Compound & Symmetry & Functional & Formation energy per atom [eV/atom] \\
\hline
triclinic VMo$_2$S$_4$ & No. 2 & r2SCAN meta-GGA & -0.99 \\